First-principles data

SrHfGeO$_{5}$ (space group C2/c), temperature: 300 K by DFT (r2SCAN) => frequency at 50% cumulative lattice thermal conductivity 75 cm^-1, frequency at 90% cumulative lattice thermal conductivity 385 cm^-1
Cr$_{2}$Se$_{3}$S (space group P3m1), temperature: 300 K by r2SCAN+rVV10 => median group velocity v$_{g}$ of the heat carriers in the most thermally resistive direction 1.5 km s⁻¹, median lifetime of heat-carrying phonons along the direction of lowest thermal conductivity 74 ps
dipotassium diselenide (space group P$\bar{6}$2m), electrons in the conduction band by HSE06+SOC => Seebeck coefficient at 900 K and a carrier concentration of 1e+18 cm⁻³ -682 uV/K, Seebeck coefficient at 900 K and a carrier concentration of 1e+19 cm⁻³ -484 uV/K, Seebeck coefficient at 900 K and a carrier concentration of 1e+20 cm⁻³ -292 uV/K, Seebeck coefficient at 900 K and a carrier concentration of 1e+21 cm⁻³ -123 uV/K
InTeI (space group P21/c) by r2SCAN+rVV10 => I a-axis RMS displacement at 298 K 0.193 Å, u$_{rms}$(I) along b at 298 K 0.180 Å, √⟨u_c²⟩ of I at 298 K 0.209 Å